nevskite (bismuth monoselenide), -2.4% (0001) biaxial strain by PBE+D3(BJ) => energy relative to the unstrained cell 7.985 meV/atom, mean in-plane stress, positive in tension -1.738 GPa
rhombohedral indium scandium gallium oxide (In$_2$ScGaO$_6$) in R3, ε_[11$\bar{2}$0] = -1.6%, uniaxial by PBE => energy relative to the unstrained cell 1.999 meV/atom, uniaxial stress, positive in tension -3.140 GPa
tungsten(IV) telluride, sheet, biaxially strained in plane by +3% by SCAN => energy relative to the unstrained cell 21.07 meV/atom, mean in-plane stress, positive in tension 3.034 N/m
orthorhombic magnesium zinc oxide (MgZn$_4$O$_5$) in Imm2, ε_[010] = -1.2%, uniaxial by PET-MAD-S 1.6 (machine-learned potential) => energy relative to the unstrained cell 0.585 meV/atom, uniaxial stress, positive in tension -1.366 GPa
orthorhombic SnSi$_3$Ge$_4$ in Pmm2, -1% (001) biaxial strain by PBE => energy relative to the unstrained cell 1.953 meV/atom, mean in-plane stress, positive in tension -1.286 GPa
delafossite copper aluminum dioxide in R$\bar{3}$m, +2.4% (0001) biaxial strain by rigid-ion Morse (force field) => energy relative to the unstrained cell 12.93 meV/atom, mean in-plane stress, positive in tension 8.341 GPa
WC-type MoN in P-6m2, +1.5% biaxial strain in the (0001) plane by PET-OMat-S (machine-learned potential) => energy relative to the unstrained cell 6.781 meV/atom, mean in-plane stress, positive in tension 7.084 GPa
trigonal yttrium lutetium oxide (YLuO$_3$) in P3m1, +1.2% (0001) biaxial strain by PET-OMAD-S (machine-learned potential) => energy relative to the unstrained cell 2.404 meV/atom, mean in-plane stress, positive in tension 2.352 GPa
monoclinic intermetallic Cu$_3$Zn$_2$Al$_5$ in Cm, +2.4% [001] uniaxial strain, lateral dimensions fixed by PET-OMAD-S (machine-learned potential) => energy relative to the unstrained cell 3.198 meV/atom, uniaxial stress, positive in tension 2.805 GPa
ZrO2 in P42/nmc, -2.4% biaxial strain in the (001) plane by LAK => energy relative to the unstrained cell 24.81 meV/atom, mean in-plane stress, positive in tension -14.15 GPa
WMo2ReS8, sheet, +1.2% biaxial strain in its plane by PET-OMAD-S (machine-learned potential) => energy relative to the unstrained cell 3.745 meV/atom, mean in-plane stress, positive in tension 1.769 N/m
CaMg4Y in P-6m2, +1.6% biaxial strain in the (0001) plane by PET-OMat-S (machine-learned potential) => energy relative to the unstrained cell 3.033 meV/atom, mean in-plane stress, positive in tension 1.101 GPa